Simulation summary

antiparallel bilayer PtS2 with AbC AcB stacking, stacking notation starts at the bottom, capitals mark anions; rev-vdW-DF2 with spin-orbit coupling (remark: not checked against measurements); V_top − V_bottom (mean electrostatic potential at each layer's atoms): 100.4 mV
antiparallel bilayer PtSe2 with AbC AcB stacking, stacking notation starts at the bottom, capitals mark anions; HSE06 on r2SCAN+rVV10 geometries (remark: not checked against measurements); V_top − V_bottom (mean electrostatic potential at each layer's atoms): 77.1 mV
an antiparallel bilayer of SnS2 in AbC AcB stacking, under a vertical pressure of 4 GPa, sites lettered from the bottom, anions in capitals; rev-vdW-DF2 with spin-orbit coupling (remark: not checked against measurements); V_top − V_bottom (mean electrostatic potential at each layer's atoms): 61.3 mV
monolayer α-In2Se3 (tetrahedral side down) atop monolayer α-In2Se3 (tetrahedral side up) in the AcBbA BcCaB arrangement, under a normal load of 8 GPa, stacking sequence read from the bottom, uppercase = anion; rev-vdW-DF2 with spin-orbit coupling (remark: not checked against measurements; a layer's own planes slip at some shifts, so it may keep its form only by symmetry; the stacking is a saddle in r2SCAN+rVV10 once the layers' own planes may shear); V_top − V_bottom (mean electrostatic potential at each layer's atoms): -1.1 mV
0°-aligned BN/BN bilayer (bottom layer Ab, top layer Bc), under +4% biaxial strain, stacking listed bottom to top, anions in uppercase; rev-vdW-DF2 with spin-orbit coupling (remark: not checked against measurements); V_top − V_bottom (mean electrostatic potential at each layer's atoms): 158.1 mV
an antiparallel bilayer of ZrSe2 in AbC AcB stacking, sites lettered from the bottom, anions in capitals; HSE06 on r2SCAN+rVV10 geometries (remark: not checked against measurements); V_top − V_bottom (mean electrostatic potential at each layer's atoms): 46.3 mV